Computed values

Formula & System & Functional & Remark & (0/-1) charge transition level above the Si VBM [eV] \\
\hline
O interstitial near the interface of SiO2 on Si(001) at +1.5% biaxial strain & d = 5.1 Å into a-SiO2 (interface 2), coordination 1 O + 1 Si for charge 0 and 2 Si for charge -2 & r2SCAN meta-GGA & one site in one model; one charge is only metastable; the defect moves or rebonds away from this site; its depth differs with its charge; the same calculation in HSE06 missed its lab check & -0.28 \\
Si dangling bond plus S, back-bonded to two Si and one O, near the interface of a HfO2/SiO2 stack on Si(001) & 0.5 Å deep in Si, interface 4, bottom Si(001)/SiO2 interface & r2SCAN meta-GGA & one site in one model; a lower structure may be missing; the passivant also bonds to other atoms; its rebonding leaves an atom further out short of a bond; its depth differs with its charge; the same calculation in HSE06 missed its lab check & 0.08 \\